ZrN (P6₃/mmc, hexagonal), on the lattice of NbN by GGA-PBEsol → elastic Debye temperature 758.5 K [measured: unstrained ZrN (B1, Fm-3m): Debye temperature = 515 K (calorimetric, computed per mole of metal atoms only, low-temperature specific heat)]
NiCuAl (P3m1) by GGA-PBEsol → elastic Debye temperature 425.3 K
Zr (Fm-3m) by MEAM (force field) → elastic Debye temperature 290.9 K [measured: Zr (phase not stated): Debye temperature = 290 K (5 K, calorimetric)]
ordered GaAs₀.₇₅Sb₀.₂₅ (Pmm2, orthorhombic) by GFN1-xTB (tight binding) → elastic Debye temperature 259.3 K